DFT results

Nb4Ru5Ag in C2/m by PBEsol → incompressibility 237 GPa
V4GaB in P4/mcc by BLYP (remark: doubtful: it includes the strain energy of another functional's geometry) → ΔE_f -0.22 eV atom⁻¹
Mg6SnSiNF in F-43m by r2SCAN → ΔE_f -0.75 eV atom⁻¹
AuCu2Al in P4/mmm by SCAN+rVV10 → ΔE_f -0.35 eV atom⁻¹
Ru7Si2O12 in C2/c by LDA → density of electronic states g(E) within roughly 0.4 eV on either side of the Fermi level 0.598 states/eV per atom
Na2CaHfTe4 in P2/m, (010) in-plane biaxial strain of +2% by HSE06 → calculated band gap E_g 0.81 eV
ordered Al0.5Ga0.5Te in P4/nmm, (001) in-plane biaxial strain of -1.5%, no out-of-plane cell relaxation by r2SCAN → average nearest-neighbor distance 2.866 Å, minimum distance from Al to its nearest neighbors 2.847 Å, longest Al bond length in the first coordination shell 2.917 Å
ordered In0.8Ga0.2Sb0.4As0.6 in Cm by HSE06 → calculated direct band gap 0.193 eV